amorphous indium gallium zinc oxide with an atomic ratio of In:Ga:Zn = 1:3:6, O atom (bonded to 1 In and 3 Zn; 3.36 Å from the defect) at an O vacancy holding one H (charge +1; as H on metal; the missing O was bonded to 2 In, 1 Ga and 1 Zn; nearest metals In at 1.8 Å, Zn at 2.2 Å, Ga at 2.2 Å, In at 2.5 Å and Zn at 3.4 Å) by r²SCAN (remark: not checked against measurements; a learned potential made the glass; includes a lasting rearrangement of the glass; without the cell's charged background, about 0.2 eV higher per unit of positive charge; with the core hole its sign may differ) -> initial-state oxygen 1s core-electron binding energy minus its mean value in the film without defects -0.09 eV, O 1s binding energy shift in the initial-state approximation, relative to the same atom without the defect 0.10 eV
one H atom on free-standing monolayer h-BN with a divacancy, at the top of the permeation barrier by rev-vdW-DF2 on r²SCAN+rVV10 geometries -> total magnetization 1 μB
gas-phase reaction Al(C2H5)F2 → AlF2 + C2H5 by CCSD(T)//PBE0-D3(BJ) (remark: not checked against measurements) -> heat of reaction, ΔH, at 298 K 330.1 kJ/mol
gaseous MoCl4(OtBu), name: (tert-butoxo)tetrachloromolybdenum by ωB97X-D3(BJ) -> Hirshfeld charge on Mo 0.71 e, minimum Hirshfeld charge on a single Cl atom -0.23 e, highest q_Hirshfeld among the Cl atoms -0.19 e, Hirshfeld partial charge of the tert-butoxo ligand 0.12 e, Mo Hirshfeld spin population 0.80, minimum Cl atomic spin population (Hirshfeld) 0.05
CoSi2(111) without adsorbates, its outer trilayer consisting of one Co plane between two Si planes, S atom (in FS; bonded to F, and to Si and Co of the surface) of reacted SF4 (split into FS (on Co and Si) and 3 × F (on Si)), adsorption density 0.91 nm⁻² by PBEsol ΔSCF on r²SCAN+rVV10 geometries (remark: its lab check passed, but had no case like this; other products may be lower) -> S 2p3/2 core-level binding energy (CLBE, Fermi-level reference, aligned to one measured peak) 163.17 eV
amorphous Al2O3 with 7.2 OH per nm², MoCl5 adsorbed on a full inhibitor layer of pyrrole (bound by pyrrole + OH* → C4H4N* + H2O; 2.7 per nm²), less one molecule per cell,, 1.11 nm² cell by optB88-vdW//r²SCAN+rVV10 (remark: not checked against measurements; one patch of a glass that a learned potential made; the slab has a lower form) -> adsorption energy for molecular (undissociated) adsorption, negative if favorable -1.77 eV
bare NiAl(110), C atom (in C2H3O; bonded to O and C, and to Ni of the surface) of reacted acetic acid (split into C2H3O (on Al and Ni) and OH (on Al and Ni)), coverage 1.08 per nm² by RPBE ΔSCF on r²SCAN+rVV10 geometries (remark: not checked against measurements; other products may be lower) -> ΔBE(C 1s) vs. C bonded to 2 O and C in AcOH(g) after adding Φ of the adsorbate-free surface -5.19 eV
diamond cubic Si (Fd-3m), S on Si's site next to a vacancy of Si, charge -1, spin 1/2, about Cs symmetry, nucleus: Si with 4 Si at 2.36 to 2.37 Å, 4.06 Å from the atom with the most spin, mean of 2 alike by PBEsol on HSE06 geometries (remark: not a gapped ground state in this method; sensitive to the k-mesh) -> site spin magnetisation (Voronoi-cell integration) 0.010 electrons
bare Ru(0001), C atom (in C8H20N2Si; bonded to N and 3 C; C-N 1.48 Å, C-C 1.53 Å) of reacted SiH2(NHtBu)2 (split into C8H21N2Si (on Ru) and H (on Ru)), coverage 0.63 per nm² by r²SCAN on r²SCAN+rVV10 geometries (remark: other products may be lower) -> Bader atomic charge q(C) in the electronic ground state 0.43 e
OH-covered amorphous SiO2 (4.1 nm⁻²), etch step (*O)2SiF(OH) + HF(g) + H2O(g) → (*O)SiF2(OH) + *OH + H2O(g) (HF breaking the Si-O back bond, with H2O as the proton's relay), initial Si site coordination: 1 F at 1.59 Å + 3 O at 1.59/1.61/1.63 Å, A_cell = 1.45 nm² by HSE06-D3(BJ)//r²SCAN+rVV10 (remark: not checked against measurements; one patch of a glass that a learned potential made; one site of one small amorphous model; the reference surface relaxed to a lower form; the surface is metastable, as it has a lower form) -> combined adsorption energy of the two reactant molecules before reaction (negative = exothermic) -1.16 eV, ΔE_rxn (separated reactants → separated products) -0.28 eV, overall reaction energy at the most favorable site found, separated reactants to separated products -0.62 eV, energy change from the separated reactants to the products as adsorbed, desorption not included -0.94 eV
fragmentation of surface-bound SiHOCH(CH2N(CH3)2)(CH3) into SiH and 1-dimethylamino-2-propanolate (dmap) adsorbates on NiSi2(111) with silicon termination, dmap: 1-dimethylamino-2-propoxide by optB88-vdW//rev-vdW-DF2 (remark: the same calculation in rev-vdW-DF2 missed its lab check) -> activation energy (Ea) relative to the adsorbed reactant state 0.19 eV
dissociation of CH2NH* into CH2N* and H* on Si-terminated hexagonal MoSi2(10-11) by rev-vdW-DF2 -> N-H bond length in the transition state (breaking bond) 1.56 Å, transition-state imaginary-mode wavenumber with immobile slab atoms, sign dropped 1330 cm^-1, Q_ads^TS (Bader, net) -1.08 e, E_ZPE(TS) − E_ZPE(IS) -0.25 eV